Calculated properties

## monoclinic MnAu6CdAg (space group Cm, no. 8)
SOGGA results
density of states within about 0.4 eV of the Fermi level: 0.309 states/eV per atom
spin polarisation near the Fermi level: -9.63 %
largest spin moment on one atom: 3.940 μB

## ScFeSi, (100) film, about 10 Å thick (on the ordered crystal's own axes), with Mn for the outermost Fe
DFT-r2SCAN results
remark: doubtful: the cell isn't fully relaxed
work function: 3.88 eV

## tetragonal PrY3Cu8P8 (space group I4mm, no. 107)
PET-OMat-S (machine-learned potential) results
formation energy: -0.65 eV per atom

## Pb4CdS5 (space group Immm)
DFT-HSE06 results
remark: doubtful: it includes the strain energy of another functional's geometry
formation energy: -0.57 eV per atom

## V8AlGe2 (space group C2/m), (001) surface, 16.8 Å film
DFT-PBEsol results
surface energy: 2.67 J/m²

## triclinic Au5Ag2In6Sb2 (space group P1, no. 1), neutral In on the Sb site (4-fold site), pure-element reservoirs, 30-atom supercell
DFT-HSE06 results
remark: doubtful: it includes the strain energy of another functional's geometry
formation energy: -0.45 eV

## tetragonal Fe3Al4 (space group I4/mmm, no. 139), (100) face, 4.5 Å thick film
HISS results
calculated band gap: 0.00 eV

## monoclinic InGa7P6As2 (space group Cm, no. 8)
PBE0 results
calculated widest gap near the Fermi level: 2.615 eV
calculated gap between filled and empty levels: 2.615 eV

## La3Ir8In (space group R3m), Ga substituting for In, 1 in 4
MS-B86bl results
density of states within about 0.4 eV of the Fermi level: 0.881 states/eV per atom

## tetragonal Zr2WGe2 (space group P4/mbm, no. 127), Ta-for-Zr substitution, 1 of 12 replaced
PET-OMAD-S (machine-learned potential) results
substitution energy: 1.19 eV

## V5Ru2 (space group C2/m), (001) surface, 13.1 Å film
HISS results
density of states within about 0.2 eV of the Fermi level: 0.497 states/eV per atom

## alpha-quartz silica (space group P3221, no. 154), Pd-for-Si substitution, 1 of 18 replaced
DFT-r2SCAN results
lattice constant a: 4.973 Å
lattice constant c: 5.363 Å
mean distance from the doped site to its 4 nearest neighbours: 1.906 Å
change in volume per atom: 1.486 %

## orthorhombic Ti6MoCo5 (space group Cmmm, no. 65)
EAM (force field) results
remark: without LO-TO splitting
highest zone-center phonon frequency: 298 cm⁻¹

## trigonal Ba6PtNi (space group P-31c, no. 163)
PET-OMat-S (machine-learned potential) results
volume: 49.0 Å³ per atom

## tetragonal CaSi3 (space group I4/mmm, no. 139), Bi-for-Si substitution (site 2 of 2), 1 of 48 replaced
DFT-r2SCAN results
lattice constant a: 7.270 Å
lattice constant c: 11.40 Å
mean distance from the doped site to its 5 nearest neighbours: 2.854 Å
change in volume per atom: 1.679 %

## orthorhombic LaNiGe2 (space group Pnma, no. 62), (001) face, 5.2 Å thick film
r2SCAN+rVV10 results
surface energy: 1.38 J/m²

## tetragonal Zr4RhGa (space group I422, no. 97), (100) face, 9.9 Å thick film
PET-OMat-S (machine-learned potential) results
surface energy: 1.67 J/m²

## rhombohedral Ca4RhAu3 (space group R-3m, no. 166)
DFT-PBEsol results
volume: 21.8 Å³ per atom

## tetragonal BaPt2Ga2 (space group P4/nmm, no. 129)
r2SCAN+D3(BJ)+SOC results
density of states within about 0.2 eV of the Fermi level: 0.558 states/eV per atom

## tetragonal V2Ir3Zn (space group P4/mmm, no. 123), Cu-for-Zn substitution, 1 of 4 replaced
MS0 results
remark: doubtful: it includes the strain energy of another functional's geometry
substitution energy: 0.64 eV

## vanadium tetraphosphide, slab model of the (001) surface, approx. thickness 8 Å, Sb instead of the outermost P
DFT-PBEsol results
density of states within about 0.2 eV of the Fermi level: 0.431 states/eV per atom

## orthorhombic LiZnCl3 (space group Cmc21, no. 36), two-dimensional (2D) nanosheet, 2L
DFT (LDA) results
electron affinity: 3.68 eV

## hexagonal pentatitanium trisilicide, Co-for-Ti substitution (15-fold site), 1 of 20 replaced
DFT-r2SCAN results
substitution energy: 1.97 eV

## MnPt3 (space group P63/mmc), (0001) surface, 9.0 Å film
DFT-r2SCAN results
net magnetic moment: 1.23 μB per atom

## LaNiRuGe2 (space group I-4m2), neutral Ge-on-Ni antisite, 25-atom cell
vdW-DF-C09 results
density of states within about 0.4 eV of the Fermi level: 0.695 states/eV per atom

## Y2NiGe (space group P21/m), (010) surface, 8.2 Å film
r2SCAN+rVV10 results
density of states within about 0.2 eV of the Fermi level: 0.422 states/eV per atom

## CBiO3, neutral C vacancy in a sheet, 40-atom cell
DFT-PBEsol results
remark: doubtful
work function: 5.02 eV

## tetragonal Pt8Sb (space group I4/mmm, no. 139), (110) face, 11.9 Å thick film
DFT-r2SCAN results
work function: 5.56 eV

## cubic Sc4O (space group Pm-3m, no. 221), W-for-Sc substitution (12-fold site), 1 of 32 replaced
DFT-r2SCAN results
density of states within about 0.4 eV of the Fermi level: 1.287 states/eV per atom

## Rb2IrO2F4 (space group C2/m)
DFT-PBEsol results
volume: 16.4 Å³ per atom

## monoclinic Ca2AgCu2 (space group C2/c, no. 15), (010) face, 11.1 Å thick film
HISS results
remark: doubtful: it includes the strain energy of another functional's geometry
surface energy: 0.76 J/m²

## chalcopyrite CuTlS2 (space group I-42d), neutral Tl-on-S antisite, 32-atom cell
DFT-r2SCAN results
largest shift of a host atom: 0.746 Å